Calculations on Cl2 adsorbate on dimerized Si0.5Ge0.5(100), 2×1 reconstruction, every dimer atom carrying exactly one H (associative (non-dissociative) adsorption at 0.82 nm⁻²) with rev-vdW-DF2//r2SCAN+rVV10 (remark: not checked against measurements; one random arrangement of the alloy; at best metastable, as a reacted form is lower in r2SCAN+rVV10) yield an energy of adsorption, negative when adsorption is favorable of -0.33 eV.
Calculations on the gas-phase dissociative ionization e⁻ + Rh(EtCp)(CO)2 → Rh(EtCp)(CO) + CO⁺ + 2 e⁻ with r2SCAN-D4//ωB97X-D3(BJ) (remark: not checked against measurements; a ground state's spin is unsure) yield a thermodynamic energy threshold E_thr at 0 K of 16.40 eV.
Calculations on a free-standing HfO2 slab (parent phase: non-polar orthorhombic Pbcn, orientation: (110), cation layers: 4) (Miller indices referred to a 4.9 × 5.7 × 5.2 Å cell, clean surface) with r2SCAN+rVV10 (remark: not checked against measurements; the k-mesh can miss a band edge) yield an ionisation potential averaged over the two faces of 6.80 eV, an electron affinity referenced to the mean vacuum level of the two surfaces of 1.93 eV and a calculated band gap (counting any surface states) of 4.87 eV.
Calculations on one N2 molecule in methyl-terminated OSG (SiCOH) with Me/Si ≈ 0.33 (Si30C10O55H30 cell) (bottleneck of one cell, d(center–nearest atom) = 1.83 Å in the unperturbed host, guest–host d_min = 2.46 Å for N···H) with r2SCAN+rVV10 (remark: the glass is a bond-switching model) yield a hop length d over the migration barrier of 5.2 Å, a largest net atomic displacement in the glass network on barrier crossing of 1.0 Å, a ΔE‡ for that one hop from the shallower to the deeper site (coarser settings) of 0.32 eV and an Em of that single hop from its lower-energy site (coarser settings) of 0.42 eV.